| Formula | Symmetry | Case | Theory | Remark | Result |
|---|---|---|---|---|---|
| Ru4CuAl5 | - | slab cut parallel to the (110) plane, about 9 Å thick ({310} on the underlying cubic axes) | HSE12s | - | N(E) within ~0.2 eV of E_F 0.322 states/eV per atom |
| VNi2Al | Fm-3m | - | DFT-LDA | - | N(E) within ~0.2 eV of E_F 0.977 states/eV per atom; average Fermi velocity 2.273 10⁵ m/s |
| V3PdCu | #107 | (110) face, 8.5 Å film | HSEsol | - | N(E) within ~0.2 eV of E_F 0.602 states/eV per atom |
| Ag4CuIn | #38 | (010) face, 7.4 Å film | HSE06 hybrid DFT | - | N(E) within ~0.2 eV of E_F 0.263 states/eV per atom |
| WMoIrAg | #25 | (010) face, 11.2 Å film | DFT (PBEsol) | - | N(E) within ~0.2 eV of E_F 0.870 states/eV per atom |
| La3Rh2In3 | P-62m | (10-10) surface, 6.6 Å film | r2SCAN meta-GGA | doubtful | N(E) within ~0.2 eV of E_F 0.715 states/eV per atom |
| MgAg2Cu | #225 | (110) face, 8.9 Å film | rev-vdW-DF2 | - | N(E) within ~0.2 eV of E_F 0.393 states/eV per atom |
| Zr6GeSb2 | #189 | - | r²SCAN-L | - | N(E) within ~0.2 eV of E_F 0.410 states/eV per atom |
| TiCu3 | Pmmn | (100) surface, 6.4 Å film | HSE06 hybrid DFT | - | N(E) within ~0.2 eV of E_F 0.648 states/eV per atom |
| Mg2HfPt3 | #164 | (10-10) face, 7.9 Å film | mBEEF | - | N(E) within ~0.2 eV of E_F 0.461 states/eV per atom |
| Pu2O3 | P-3m1 | (10-11) surface, 8.5 Å film | DFT (PBEsol) | doubtful | N(E) within ~0.2 eV of E_F 1.698 states/eV per atom; spin polarization near E_F 99.78 % |
| Mg4Rh2PtAu | #166 | (10-10) face, 3.8 Å film | r²SCAN+SOC | doubtful | N(E) within ~0.2 eV of E_F 0.472 states/eV per atom |
| hexagonal ScRuSi | - | - | HISS+SOC | - | N(E) within ~0.2 eV of E_F 0.114 states/eV per atom |
| Ni2PTe2 | #194 | atomically thin sheet, 3 layers | HSE06+D3(BJ) | - | N(E) within ~0.2 eV of E_F 0.382 states/eV per atom |
| Ni4ZnAl3 | P4/mmm | - | DFT (PBEsol) | - | N(E) within ~0.2 eV of E_F 0.439 states/eV per atom; Voigt–Reuss–Hill shear modulus 65.27 GPa; Young's modulus (Voigt–Reuss–Hill average) 173.9 GPa; second-order elastic constant C11 204.5 GPa; second-order elastic constant C12 158.1 GPa; second-order elastic constant C13 156.5 GPa |
| Sc5GeS4 | I4/m | (001) surface, 10.4 Å film | r2SCAN meta-GGA | - | N(E) within ~0.2 eV of E_F 0.387 states/eV per atom |